DFT results

At the LDA level, a neutral Li interstitial (Li_i) in ordered Ge0.25Si0.75O2 [Cmmm] (24-atom cell, from the pure elements) (remark: doubtful: it includes the strain energy of another functional's geometry) shows an energy of formation of 2.43 eV. At the LDA level, neutral Zr on the Ti site (Zr_Ti) in Sr3ZrTi2O9 [P-3m1] (30-atom cell, from the pure elements) (remark: doubtful) shows an energy of formation of 0.02 eV. According to r2SCAN+SOC, neutral In on the Sc site (In_Sc) (site 2 of 3) in Sc3InGa2N6 [Cm] (24-atom cell, from the pure elements) (remark: doubtful: it includes the strain energy of another functional's geometry) has an energy of formation of 4.79 eV. At the LDA level, a neutral Ge vacancy defect (v_Ge) (site 4 of 5) in ordered Si0.5Ge2.5N4 [Pm] (28-atom cell, from the pure elements) (remark: doubtful: it includes the strain energy of another functional's geometry) shows an energy of formation of 9.92 eV. According to GGA-PBEsol, neutral In on the As site (In_As) (next to 3 Ga and 1 In) in ordered In0.5Ga0.5As [P3m1] (36-atom cell, from the pure elements) has an energy of formation of 1.92 eV. According to LAK, neutral interstitial Ag (Ag_i) in Ag3IBr2 [P-3m1] (24-atom cell, from the pure elements) (remark: doubtful: it includes the strain energy of another functional's geometry) has an energy of formation of 2.39 eV. According to BLYP, a neutral Zn-on-Mg antisite in MgZn2O3 [P63mc] (48-atom cell, from the pure elements) (remark: doubtful: it includes the strain energy of another functional's geometry) has an energy of formation of 2.51 eV. At the GGA-PBEsol level, neutral Cu on the Au site (Cu_Au) in AuCuSn2 [P-6m2] (32-atom cell, from the pure elements) shows an energy of formation of 0.40 eV. According to PBE+D3(BJ), a neutral O vacancy defect (v_O) in RbKSn2O3 [R-3m] (under +1% of biaxial strain in the (0001) plane (on the ordered crystal's own axes), 28-atom cell, from the pure elements) has an energy of formation of 3.72 eV. At the SevenNet-0 (machine-learned potential) level, a neutral Sn vacancy defect (v_Sn) (site 2 of 2) in ordered Sn0.75Ge0.25O2 [C2/m] (36-atom cell, from the pure elements) shows an energy of formation of 11.11 eV. According to r²SCAN, a neutral O vacancy (site 5 of 5) in LaAs3O9 [C2221] (26-atom cell, from the pure elements) (remark: doubtful: it includes the strain energy of another functional's geometry) has an energy of formation of 1.42 eV. At the GGA-PBE level, a neutral C vacancy defect (v_C) (site 1 of 3) in ordered Sn0.2Si0.8C [I-4m2] (50-atom cell, from the pure elements) shows an energy of formation of 4.45 eV. At the PBE+D3(BJ) level, a neutral Li interstitial (Li_i) in Sn3PtSe8 [P2/m] (24-atom cell, from the pure elements) shows an energy of formation of -1.47 eV. According to PBE+D3(BJ), a neutral Se vacancy (site 4 of 4) in HfSSe [Pm] (24-atom cell, from the pure elements) (remark: doubtful) has an energy of formation of 3.72 eV. According to r2SCAN+D4, a neutral Al vacancy defect (v_Al) in Ga2AlAs3 [P21] (24-atom cell, from the pure elements) (remark: doubtful: it includes the strain energy of another functional's geometry) has an energy of formation of 4.19 eV. At the SevenNet-0 (machine-learned potential) level, a neutral N vacancy (site 1 of 6) in HfZrN2 [Pm] (24-atom cell, from the pure elements) shows an energy of formation of 3.17 eV.